{"formula": "Nb2HfThC4", "sg": "No. 10", "xc": "r2SCAN meta-GGA", "volume [Å³/atom]": 13.3}
{"formula": "Ru63Sb", "sg": "Fmm2", "xc": "r2SCAN meta-GGA", "volume [Å³/atom]": 13.6}